Crystal  Space group  System  Functional  Remark  Result
2V_S (adjacent, same sublayer) in free-standing monolayer 1T-PtS2  -  -  dielectric-dependent range-separated hybrid r²SCAN  an unsure charge correction; a charge is only barely stable; such values missed their lab check  double donor level (+2/+1) above Ev 0.01 eV; double donor level (+2/+1) below Ec 3.15 eV; (+2/+1) transition level referenced to vacuum -7.26 eV
the gas-phase ligand exchange IrH(CO)4 + SiH2Cl2 → IrCl(CO)4 + SiH3Cl  -  -  ωB97X-D3(BJ)  -  reaction entropy ΔSr (298 K, 1 bar) -2.5 J/(mol K); ZPE contribution to the enthalpy of reaction -3.4 kJ mol⁻¹
InGaZnO4 in a low-density amorphous state at 5.53 g/cm³  -  O atom (bonded to 2 Ga; 3.35 Å from the defect) at an O vacancy holding one H (charge +1; as H on metal; the missing O was bonded to 3 Ga and 1 Zn; nearest metals Ga at 2.1 Å, Zn at 2.2 Å, Ga at 2.4 Å, Ga at 2.5 Å and Ga at 3.1 Å)  HSE06 on r²SCAN geometries  such values missed their lab check; a learned potential made the glass; the structure isn't a minimum in HSE06  NQCC C_Q for ¹⁷O 5.25 MHz
Sr-substituted Pbca ZrO2 (antipolar orthorhombic), Sr/(all cations) = 3.12%, compensating O vacancy site fraction = 1.56%  -  film constrained in plane to the (001) net of the polar phase, biaxially strained by +1%, own lowest-energy orientation, alloy modeled by one Zr31SrO63 SQS  r²SCAN+rVV10  not checked against measurements  minimum pseudocubic lattice parameter 5.008 Å; pseudocubic lattice parameter bpc, with apc ≤ bpc ≤ cpc 5.117 Å; length of the longest pseudocubic cell edge 5.334 Å
aqueous oxidation of the Si-H bond of Si(AsH2)(SiH3)(OH)-H (a cluster model of silicon with arsenic) by H2O2  -  3 more waters included explicitly, 1 mol dm⁻³ etchant, oxidation proceeds stepwise  PBE0-D3(BJ)/SMD//B3LYP-D4  this method missed its lab check; the change with temperature is unreliable  per-bond log10 TST rate (rate in s⁻¹) for 1 M etchant at T = 80 °C -4.5
LaSi2  #141  Si self-interstitial  RPBE + transition-state theory with r²SCAN vibrations  the same calculation in r2SCAN missed its lab check on diffusion in compounds; a lower path may exist  log10 D_defect (cm²/s) at 300 °C, in-plane (⊥ c) -7.6
low-cristobalite SiO2(101) (single-silanol coverage: 4.9 nm⁻²)  -  band of the antisymmetric Si-O stretch of O bonded to C and Si (mixed with the skeletal bend at Si bonded to C and three O; one mode per cell) at the reacting site after the step O-H* + SiPh(OMe)3 → O-SiPh(OMe)2* + MeOH, lateral cell size 1.6 nm²  PBEsol  the product may have lower forms  mean internuclear distance r of the bonds taking part in the stretch 1.651 Å
MoSi2  #139  Cu(i) migration  r2SCAN  -  Cu magnetic moment at the saddle point 0.0 Bohr magnetons; relaxation volume ΔV_rel at the transition state 20.4 Å3; minimum Cu-Si distance at the transition state 1.97 Å; minimum Cu-Mo distance at the transition state 2.23 Å
substitutional defect Si_Sn in an unsupported 1T-SnSe2 sheet one monolayer thick  -  -  r²SCAN+rVV10  the carrier is lower when delocalised; one charge is never the lowest in HSE06 (negative U); such values missed their lab check  double donor level (+2/+1) above Ev 0.02 eV; double donor level (+2/+1) below Ec 1.09 eV; (+2/+1) transition level referenced to vacuum -6.32 eV; donor level (+1/0) above Ev -0.42 eV; donor level (+1/0) below Ec 1.53 eV; (+1/0) transition level referenced to vacuum -6.76 eV
Ir(EtCp)(CO) adsorbed on Ir(111)  -  -  r²SCAN+rVV10//rev-vdW-DF2  the same calculation in rev-vdW-DF2 missed its lab check  ΔE_form (ref. Ir(s), CH4(g), H2O(g), H2(g)) 7.36 eV
Si  -  substitutional Rh  DD-RSH-CAM  unreliable, as a larger cell changes the relaxation energy greatly  mean phonon energy ħω for hole capture at q = 0 35 meV
amorphous InGaO_x (In/Ga = 1/1)  -  O atom (bonded to 1 In and 2 Ga at 1.82 to 2.20 Å), melt-quench model no. 2, without defects  r2SCAN  such values missed their lab check; a learned potential made the glass  NQCC C_Q for ¹⁷O 4.26 MHz; electric-field-gradient (EFG) asymmetry η 0.75